We ran DFT-HSE06 on monoclinic Ti₃VO₈ (titanium vanadium oxide) (space group P2/m) and found that its calculated largest gap near EF is 2.457 eV, its calculated electronic gap between occupied and empty levels is 2.457 eV and its maximum local spin moment is 0.871 μ_B.

When tetragonal RuCaAsF(100) (space group P4/nmm) (thickness t = 4.0 Å) is calculated with DFT-HSE06, the calculated Eg^dir is 0.869 eV.

When TiMoC2 (space group R-3m) is calculated with WC, the DOS within ~0.4 eV of EF is 0.356 states/eV per atom.

We ran HISS on LaAuAs (space group P3m1) and found that its calculated band gap Eg is 0.00 eV.

We ran DFT-PBEsol on Ti_Mo⁰ (next to 2 Co, 10 Mo and 2 Ti) in monoclinic Ti-Mo-Co compound TiMo₆Co (space group C2/m) (vs. pure elements, 24 atoms/cell) and found that its defect formation energy is -0.56 eV.

We ran HSE06+D3 on a two-dimensional crystal of monoclinic ordered W₀.₅Mo₀.₅SeTe (space group C2/m) (layer count 1) and found that its calculated Eg^dir is 1.861 eV.

We ran DFT-r2SCAN on Nb substituting for Rh in WRh3 (space group P63/mmc) (1 in 18) and found that its ΔE_sub is 0.50 eV.

When a neutral As vacancy (site 2 of 2) in AsSeS (space group P1) (36-atom cell, from the pure elements) is calculated with r2SCAN+D3(BJ) (remark: doubtful), the defect formation energy is 1.16 eV.

When tetragonal ordered Cs₀.₅Rb₀.₅BrF(110) (space group I4mm) (thickness t = 11.8 Å) is calculated with DFT-HSE06, the ionization energy is 6.63 eV.

When cubic Ti-Ir-Cu-Al compound TiIrCuAl(110) (space group F4̄3m) (thickness t = 8.5 Å) is calculated with vdW-DF-cx, the calculated band gap Eg is 0.00 eV.

When orthorhombic Nb-Co-Ag compound Nb₄Co₂Ag (space group Cmmm) is calculated with DFT-PBEsol, the polycrystalline longitudinal sound velocity is 6.046 km s⁻¹, the transverse wave speed cT in a polycrystalline solid is 3.261 km s⁻¹ and the elastic-constant Debye temperature TD is 438.2 K.

When tetragonal Rh-Cu-Ga compound Rh₃CuGa₄ (space group P4/mmm) is calculated with MACE-MPA-0 (machine-learned potential), the atomic volume is 14.0 Å³ per atom.